DFT results

* CoTi₂ [No. 139], at p = 4 GPa: OFR2 density of states within about 0.2 eV of the Fermi energy 0.785 states/eV per atom, Fermi velocity averaged over the Fermi surface 3.287 10⁵ m/s, spin polarisation of the electronic states near the Fermi level -0.31 %, largest single-site spin moment (m_max) 0.716 μ_B
* HfSi [F-43m]: r2SCAN-L (remark: doubtful: it includes the strain energy of another functional's geometry) ΔH_f 0.43 eV atom⁻¹ [experiment: HfSi (Pnma): formation enthalpy = -34 kcal/mol (298 K, listed as formation energy)]
* Mg2ScAl3O8 [R-3m]: LAK (remark: doubtful: it includes the strain energy of another functional's geometry) ΔH_f -3.33 eV atom⁻¹
* Be4Se3O [P-43m]: LDA m_e* 0.39 m_e